[hybrid DFT (HSE06)] MgCd5S6 in Cm, -3.6% biaxial strain in the (010) plane, other dimensions held: computed energy gap = 2.58 eV
[DFT-PBEsol] Ge4AsP3 in I4mm: electronic DOS in a window of about ±0.2 eV centered on the Fermi energy = 0.223 states/eV per atom
[DFT (LDA)] manganese iron boride (MnFeB2) in Amm2, No. 38, biaxial ε_∥ = +3%, (001) plane: electronic DOS in a window of about ±0.2 eV centered on the Fermi energy = 0.653 states/eV per atom, average v_F = 2.662 10⁵ m/s, spin polarisation in the vicinity of the Fermi level = -29.39 %, maximum atom-resolved spin moment = 1.799 μB
[BEEF-vdW] thallium strontium bromide (TlSrBr3) in R3c, No. 161: ΔE_f = -1.86 eV atom⁻¹
[DFT (r2SCAN)] intermetallic Rh5Zn in P4/mmm, No. 123 (remark: without LO-TO splitting): maximum zone-center phonon frequency (no LO-TO splitting) = 238 cm-1
[DFT (LDA)] cesium sodium rhodium chloride (CsNa2RhCl6) in R-3, No. 148: computed energy gap = 1.80 eV
[evGW0@r2SCAN] sodium lithium beryllium antimonide (NaLiBe2Sb2) in P-3m1, No. 164, +2.4% [11-20] uniaxial strain: computed minimum direct band gap = 2.096 eV
[MACE-MPA-0 (machine-learned potential)] intermetallic Pd5Ni in P4/mmm, No. 123: bulk modulus B = 153 GPa
[M06-SX] Ra2MgCaSe4 in P2/m: computed minimum direct band gap = 2.716 eV
[DFT (r2SCAN)] CsGaNH in P3m1: mean atomic volume = 16.5 Å^3/atom
[hybrid DFT (HSE06)] Sc2HgSe2Te2 in C2, No. 5, +3% (001) biaxial strain, out-of-plane dimension fixed: computed minimum direct band gap = 2.050 eV
[MS1] Sc2SbS in C2/m, No. 12: mean atomic volume = 21.4 Å^3/atom